Compound, Case, Theory, Remark, ⁷¹Ga quadrupole coupling C_Q (eQV_zz/h) [MHz]
amorphous In-Ga-Zn oxide (In:Ga:Zn = 1:4:1), "Ga atom (bonded to 4 O; 2.63 Å from the defect) at an O vacancy (charge 0; the missing O was bonded to 2 Ga and 1 Zn; nearest metals Ga at 1.6 Å, Zn at 1.7 Å, Ga at 2.2 Å, Ga at 2.6 Å and In at 3.3 Å)", LAK on r2SCAN geometries, such values missed their lab check; a learned potential made the glass, -17.6